We ran r²SCAN on Zn3MnVN4 [Pmn21] and found that its formation energy is -0.45 eV/atom.
When the (210) surface of NaZnBi [Pnma] is calculated with r2SCAN+rVV10, the surface energy is 0.49 J/m2.
When Co2Si [I4/mcm] is calculated with r²SCAN, the magnetic moment is 0.00 μB/atom.
When the (118) surface of La3Mn2N6 [I4/mmm] is calculated with r²SCAN, the work function is 2.64 eV.
When LaAlGe3 [R-3m] is calculated with r²SCAN, the density is 5.35 g/cm³, the cohesive energy is 4.25 eV/atom and the states at Fermi level is 0.288 per eV per atom.
When Sc7Zr2S11 [C2/m] is calculated with r2SCAN+rVV10, the formation energy is -2.14 eV/atom.
We ran r²SCAN on FeIr3 [Pm-3m] (along: 1 0 0) and found that its ideal tensile strength along a cube axis is 45.6 GPa and its tensile strain at the peak stress is 28 %.
When NiAl3SiN5 [P2221] is calculated with r²SCAN, the formation energy is -1.20 eV/atom.
When BaSnMoO6 [Pc] is calculated with r²SCAN, the magnetic moment is 0.00 μB/atom.
We ran PBEsol on the (11-20) surface of V6Sn2C [P-3m1] and found that its work function is 4.12 eV.
We ran r²SCAN on Zr3O3N2 [Cmcm] and found that its volume is 14.3 Å³/atom.
We ran r²SCAN on Co3B2 [P4/mbm] and found that its largest atomic moment is 1.60 μB, its magnetisation is 1.13 T, its size of the spin polarisation at Fermi level is 51 % and its lead of parallel spins over the best other order is 52 meV per magnetic atom.
When YAu2O4 [C2/c] is calculated with HSE06, the calculated least direct gap is 1.96 eV.
When AuSbF2 [Cmcm] is calculated with r2SCAN+rVV10, the formation energy is -1.44 eV/atom.
We ran r2SCAN+rVV10 on GeWTe3 [P1] and found that its magnetic moment is 0.00 μB/atom.
We ran r2SCAN+U on Cu2MoO5 [P-1] and found that its formation energy is -1.32 eV/atom.